The (110) surface of IrGa2 [Fm-3m] was studied in DFT (r2SCAN), where its work function equals 4.61 eV.